First-principles data

With LAK on r2SCAN geometries, we obtain for a Ga atom (bonded to 4 O; 2.51 Å from the defect) at interstitial H (charge +1; as a hydroxyl; nearest metals Ga at 2.4 Å, Ga at 2.5 Å, In at 2.5 Å, Ga at 2.6 Å and In at 2.8 Å) in In-Ga-O in the amorphous phase (In:Ga at. ratio 1:2) (remark: such values missed their lab check; a learned potential made the glass) a quadrupole coupling C_Q of ⁷¹Ga of 13.1 MHz.
With HSE06 on r2SCAN geometries, we obtain for a Ga atom (bonded to 4 O; 3.55 Å from the defect) at an O vacancy holding two H (charge +2; as one H on metal and a hydroxyl; the missing O was bonded to 2 Ga and 1 Zn; nearest metals Ga at 1.7 Å, Zn at 2.0 Å, Ga at 2.5 Å, Zn at 2.9 Å and Ga at 3.1 Å) in Ga-Zn-O in the amorphous phase (Ga:Zn at. ratio 2:1) (remark: such values missed their lab check; a learned potential made the glass; includes a lasting rearrangement of the glass) a quadrupole coupling C_Q of ⁷¹Ga of 10.2 MHz.
Calculations on a Ga atom (bonded to 4 O; 3.74 Å from the defect) at an O vacancy (charge +2; the missing O was bonded to 2 In and 1 Ga; nearest metals Ga at 2.1 Å, In at 2.4 Å, In at 2.4 Å, In at 3.5 Å and Ga at 3.7 Å) in amorphous phase of In-Ga-Zn-O with 3:2:1 cation stoichiometry with r2SCAN (remark: such values missed their lab check; a learned potential made the glass) yield a quadrupole coupling C_Q of ⁷¹Ga of 4.7 MHz and a field-gradient asymmetry η of 0.89.
Calculations on a Ga atom (bonded to 4 O; 2.91 Å from the defect) at interstitial H (charge -1; as H on metal; nearest metals Zn at 1.7 Å, Ga at 1.7 Å, Zn at 2.5 Å, Ga at 2.9 Å and Ga at 3.1 Å) in Ga-Zn-O in the amorphous phase (Ga:Zn at. ratio 5:1) with HSE06 on r2SCAN geometries (remark: such values missed their lab check; a learned potential made the glass; usually not the lowest form at this charge) yield a quadrupole coupling C_Q of ⁷¹Ga of -19.3 MHz.
With HSE06 on r2SCAN geometries, we obtain for a Ga atom (bonded to 5 O; 3.59 Å from the defect) at an O vacancy holding one H (charge +1; as H on metal; the missing O was bonded to 3 Ga; nearest metals Ga at 1.8 Å, Ga at 2.0 Å, Ga at 2.1 Å, Ga at 3.1 Å and Ga at 3.6 Å) in In-Ga-O in the amorphous phase (In:Ga at. ratio 1:5) (remark: such values missed their lab check; a learned potential made the glass) a quadrupole coupling C_Q of ⁷¹Ga of 27.6 MHz.
Calculations on a Ga atom (bonded to 4 O at 1.85 to 1.87 Å) in amorphous phase of In-Ga-Zn-O with 1:4:1 cation stoichiometry (undefected host, quenched structure no. 5) with HSE06 on r2SCAN geometries (remark: such values missed their lab check; a learned potential made the glass) yield a quadrupole coupling C_Q of ⁷¹Ga of 22.1 MHz.
Calculations on a Ga atom (bonded to 4 O; 3.21 Å from the defect) at an O vacancy holding one H (charge +1; as H on metal; the missing O was bonded to 2 In, 1 Ga and 1 Zn; nearest metals Ga at 1.7 Å, In at 2.2 Å, In at 2.5 Å, Zn at 2.5 Å and Ga at 3.2 Å) in amorphous phase of In-Ga-Zn-O with 2:1:3 cation stoichiometry with LAK on r2SCAN geometries (remark: such values missed their lab check; a learned potential made the glass) yield a quadrupole coupling C_Q of ⁷¹Ga of 16.9 MHz.
With r2SCAN, we obtain for a Ga atom (bonded to 4 O; 2.23 Å from the defect) at interstitial H (charge -1; as a hydroxyl; nearest metals Ga at 2.2 Å, Ga at 2.5 Å, Zn at 2.6 Å, Zn at 2.6 Å and Zn at 2.9 Å) in amorphous Ga-Zn oxide (Ga:Zn = 1:5) (remark: such values missed their lab check; a learned potential made the glass; it may ionize in a larger cell; metals trap two of the electrons, and in HSE06 such forms are almost never as stable as charge +1) a quadrupole coupling C_Q of ⁷¹Ga of -12.5 MHz and a field-gradient asymmetry η of 0.48.